DFT results

## VN in Fm3̄m, No. 225, in tension along [100], other stresses relaxed
DFT-r2SCAN results
remark: in r2SCAN the structure is unstable, or nearly so, even before it's strained; run without spin, though a magnetic state lies lower at the highest stress
distance between the V-N neighbours that the load stretches most (at 0% tensile strain): 2.050 Å
distance between the V-N neighbours that the load stretches most (at 1% tensile strain): 2.070 Å
distance between the V-N neighbours that the load stretches most (at 2.5% tensile strain): 2.101 Å
distance between the V-N neighbours that the load stretches most (at 5% tensile strain): 2.152 Å
distance between the V-N neighbours that the load stretches most (at 7.5% tensile strain): 2.203 Å
distance between the V-N neighbours that the load stretches most (at 10% tensile strain): 2.255 Å